First-principles data

According to DFT (r2SCAN), Li₂NaAsS₄ [I-42m, #121] has an effective mass of electrons in the (001) plane of 0.73 m₀ and an electron mass parallel to the c-axis of 0.57 m₀.
According to DFT (r2SCAN), Ga₃AgAs₂Se₂ [P-4m2, #115] has an effective mass of electrons in the (001) plane of 0.063 m₀ and an electron mass parallel to the c-axis of 0.11 m₀.
According to DFT (r2SCAN), RuKRb₂OF₅ [I4mm, #107] has an effective mass of electrons in the (001) plane of 18 m₀.
According to r²SCAN+rVV10, AgRb₂PSe₄ [P-1, #2] has an electron effective mass me* (4° off the b-axis) of 0.34 m₀, a conduction-band effective mass at 26° from the a axis of 0.71 m₀ and an electron effective mass along a direction 15° from the reciprocal axis c* of 1.1 m₀.